Computed values

Q: What does r2SCAN+rVV10 give for a polar o-phase (Pca21) Hf₀.₅Zr₀.₅O₂ (001) layer between two grounded Si-terminated CoSi₂ (001) contacts (8 cation planes thick, ordered alloy, fluorite-type CoSi2 strained to fit the film, abrupt single-domain model, polarization counted from cubic fluorite, with 1/2 O added and 1/2 H added for each outermost cation at its top interface, at the top electrode) (remark: this method missed its lab check; the electrode is strained by up to 5.1%; an electrode reconstructed; includes any change in the interface's bonding)?
A: The effective electrode screening length (λ_eff) is 0.210 Å.